{"formula": "SrIrSi2", "sg": "Cmcm, orthorhombic", "xc": "r²SCAN", "ε_1 at 633 nm": -1.5, "ε_2 at 633 nm": 10}
{"formula": "RbZn2InBr6", "sg": "C2/c", "xc": "r2SCAN+rVV10", "average net Bader charge per Rb atom [e]": 0.85, "average net Bader charge per Zn atom [e]": 1.03, "average net Bader charge per In atom [e]": 0.70, "average net Bader charge per Br atom [e]": -0.60}
{"formula": "Ba3LaZn4", "sg": "P4/mmm, tetragonal", "xc": "r²SCAN", "worst-axis resistivity scaling figure of merit ρ_0 × λ [×10⁻¹⁶ Ω m²]": 35.6, "degree of transport spin polarisation [%]": -8}
{"formula": "Hf2AuAl3", "sg": "Fmmm, orthorhombic", "xc": "r²SCAN", "intensity reflection coefficient at 450 nm [%]": 50, "intensity reflection coefficient at 550 nm [%]": 50, "intensity reflection coefficient at 633 nm [%]": 51, "intensity reflection coefficient at 650 nm [%]": 51}
{"formula": "MoNi9Si2", "sg": "P4/mmm", "xc": "r²SCAN", "plasma frequency [eV]": 2.53, "√⟨v_F²⟩ [×10⁵ m/s]": 1.99, "product of electrical resistivity ρ and carrier mean free path λ [×10⁻¹⁶ Ω m²]": 16.6, "lowest free-carrier plasma energy [eV]": 1.54, "largest principal value of ω_p [eV]": 2.91, "ρ × λ (best axis) [×10⁻¹⁶ Ω m²]": 12.9}
{"formula": "La2Cu6P3", "sg": "P-62m, hexagonal", "xc": "r²SCAN", "small-sphere absorption in water over the 400–700 nm range [μm²/μm³]": 14, "small-sphere absorption in water over the 700–1350 nm range [μm²/μm³]": 7.7}
{"formula": "CaY2O4", "sg": "Fd-3m, cubic", "xc": "r²SCAN", "bulk modulus [GPa]": 120}
{"formula": "Nb2Ir2GaSb", "sg": "I-42d, tetragonal", "xc": "r²SCAN", "bandgap pressure coefficient α_P [meV/GPa]": -2.9, "computed volume deformation potential of the band gap a_V [eV]": 0.55, "computed volume deformation potential of the minimum direct band gap [eV]": 0.55, "bulk modulus −V(∂P/∂V) [GPa]": 191}